{"formula": "Hf₃W₃C₅", "sg": "Cm", "case": "+1.5% biaxial strain in the (001) plane", "xc": "r2SCAN", "N(E) within ~0.4 eV of EF [states/eV per atom]": 0.355, "E_strain [meV per atom]": 7.960, "mean in-plane stress σ∥ (positive = tensile) [GPa]": 6.923}
{"formula": "ZrTi₉Ge₆", "sg": "Amm2", "xc": "vdW-DF-cx", "N(E) within ~0.4 eV of EF [states/eV per atom]": 0.718}
{"formula": "pentlandite Co₉S₈", "case": "-3% uniaxial strain along [001]", "xc": "PBEsol", "N(E) within ~0.4 eV of EF [states/eV per atom]": 0.397, "E_strain [meV per atom]": 8.942, "uniaxial stress σ (positive in tension) [GPa]": -7.306}
{"formula": "Ti₃ZrNb₂N₆", "sg": "P3m1", "case": "at 12 GPa", "xc": "WC", "N(E) within ~0.4 eV of EF [states/eV per atom]": 0.408}
{"formula": "SnCdO2", "sg": "P4mm", "xc": "rev-vdW-DF2", "N(E) within ~0.4 eV of EF [states/eV per atom]": 0.309}
{"formula": "ScMn₄Al₈", "sg": "I4/mmm", "case": "+1.5% uniaxial strain along [100], other dimensions held", "xc": "PBEsol", "N(E) within ~0.4 eV of EF [states/eV per atom]": 0.667, "E_strain [meV per atom]": 2.742, "uniaxial stress σ (positive in tension) [GPa]": 4.297}
{"formula": "scheelite-type YCrO₄", "xc": "PBE", "N(E) within ~0.4 eV of EF [states/eV per atom]": 0.341, "spin polarization P close to the Fermi level [%]": 96.87, "largest single-site spin moment (m_max) [Bohr magnetons]": 0.762}
{"formula": "stannite-type Cu₂FeGeSe₄", "xc": "LDA", "N(E) within ~0.4 eV of EF [states/eV per atom]": 0.429, "largest single-site spin moment (m_max) [Bohr magnetons]": 3.006}
{"formula": "TaMoN₂", "sg": "P3m1", "xc": "r2SCAN", "N(E) within ~0.4 eV of EF [states/eV per atom]": 0.345}
{"formula": "Co3Ag2Cu", "sg": "P3m1", "xc": "PBEsol", "N(E) within ~0.4 eV of EF [states/eV per atom]": 0.822, "spin polarization P close to the Fermi level [%]": -60.96, "largest single-site spin moment (m_max) [Bohr magnetons]": 1.824}
{"formula": "IrCS₄", "sg": "P2₁/c", "case": "-1.5% uniaxial strain along [100]", "xc": "PBE", "N(E) within ~0.4 eV of EF [states/eV per atom]": 0.132}
{"formula": "HfZrN₂", "sg": "P3m1", "xc": "LDA", "N(E) within ~0.4 eV of EF [states/eV per atom]": 0.256}
{"formula": "Ba₃Mg₂Ta₃Sb₁₀", "sg": "Amm2", "xc": "LDA", "N(E) within ~0.4 eV of EF [states/eV per atom]": 0.671}
{"formula": "GaVTe₄", "sg": "P2/m", "xc": "LDA", "N(E) within ~0.4 eV of EF [states/eV per atom]": 0.663, "largest single-site spin moment (m_max) [Bohr magnetons]": 0.565}
{"formula": "TaW3O8", "sg": "Cmmm", "xc": "PBE", "N(E) within ~0.4 eV of EF [states/eV per atom]": 0.371}
{"formula": "Fe₄O₅", "sg": "Cmcm", "xc": "PBEsol", "remark": "not the ground state; doubtful: the average over energy may be far from the value at the Fermi level itself, and can even change the other way", "N(E) within ~0.4 eV of EF [states/eV per atom]": 0.732, "spin polarization P close to the Fermi level [%]": -51.61}
{"formula": "ZrMoN₂", "sg": "C2/m", "case": "-0.8% biaxial strain in the (001) plane", "xc": "PBEsol", "remark": "doubtful: the average over energy may be far from the value at the Fermi level itself, and can even change the other way", "N(E) within ~0.4 eV of EF [states/eV per atom]": 0.396}
{"formula": "CoNi₃Si₈", "sg": "Pmmm", "case": "+0.75% biaxial strain in the (001) plane", "xc": "vdW-DF2", "N(E) within ~0.4 eV of EF [states/eV per atom]": 0.200}
{"formula": "ZrNbRu₂Si₂", "sg": "Pm", "case": "at 4 GPa", "xc": "revTPSS", "N(E) within ~0.4 eV of EF [states/eV per atom]": 0.603}
{"formula": "CuFeSe₂", "sg": "P4̄2m", "case": "-1.5% biaxial strain in the (001) plane", "xc": "PBEsol", "N(E) within ~0.4 eV of EF [states/eV per atom]": 0.400, "largest single-site spin moment (m_max) [Bohr magnetons]": 2.736, "E_strain [meV per atom]": 2.108, "mean in-plane stress σ∥ (positive = tensile) [GPa]": -1.147}
{"formula": "Pb₃ZrNb₂O₉", "sg": "Cmmm", "case": "+1.6% biaxial strain in the (001) plane", "xc": "r2SCAN", "N(E) within ~0.4 eV of EF [states/eV per atom]": 0.319, "E_strain [meV per atom]": 7.987, "mean in-plane stress σ∥ (positive = tensile) [GPa]": 5.496}
{"formula": "MnIr₂NiAl₄", "sg": "Cmmm", "case": "on the lattice of MnCo2NiAl4", "xc": "PW91", "N(E) within ~0.4 eV of EF [states/eV per atom]": 0.411, "spin polarization P close to the Fermi level [%]": -27.59, "largest single-site spin moment (m_max) [Bohr magnetons]": 0.949}
{"formula": "Co₂Ir", "sg": "I4/mmm", "xc": "PBE", "N(E) within ~0.4 eV of EF [states/eV per atom]": 1.318, "largest single-site spin moment (m_max) [Bohr magnetons]": 1.511}
{"formula": "PtSe₂", "sg": "Pa3̄", "case": "at 3 GPa", "xc": "PBE", "N(E) within ~0.4 eV of EF [states/eV per atom]": 0.608}